In3AlO6 (R3), (0001) plane strained biaxially by -3.6% by MACE-MPA-0 (machine-learned potential) (remark: without LO-TO splitting) → highest-frequency Γ mode without LO–TO splitting 657 cm^-1
MoPBr (P-6m2) by r²SCAN+rVV10 → computed energy band gap 0.00 eV
ZrMoSiGe (Pmmm) by DFT-PBEsol (remark: doubtful: it relaxed to a cell whose proportions differ from the given one's by over 8%) → V/N 16.2 A^3/atom
AsSbSeTe2, free-standing 2D crystal by DFT (LDA) → electron affinity χ 4.36 eV
ZrSnS4, free-standing 2D crystal by optB88-vdW → electron affinity χ 6.61 eV
InAl2As3 (P3m1), -3% biaxial strain in the (0001) plane by revPBE+D3(BJ) → ΔE vs. the undeformed cell 21.28 meV per atom, avg. in-plane stress (+ = tension) -4.760 GPa
Mg5Zn2O7 (C2/m), +1.5% [010] uniaxial strain by r²SCAN+D4 → mh* (harmonic average over directions) 2.086 m0
2H-WSe2 (P63/mmc), +3.6% biaxial strain in the (0001) plane by DFT (LDA) → min. optical phonon freq. at Γ (imag. as negative) 23.43 cm^-1
Al2SeS (P-6m2) by PET-OMAD-S+D3(BJ) (machine-learned potential) → V/N 21.8 A^3/atom
rock-salt TiN (Fm-3m) by rev-vdW-DF2 → DOS near EF (about ±0.2 eV) 0.421 states/eV per atom, average Fermi velocity 7.047 10⁵ m/s
Sn2ZnCd3SSe5 (P3m1) by DFT-HSE06 → computed energy band gap 1.05 eV
GeSiO4 (Cmmm), +0.8% biaxial strain in the (001) plane by rigid-ion Morse (force field) → min. optical phonon freq. at Γ (imag. as negative) 199.3 cm^-1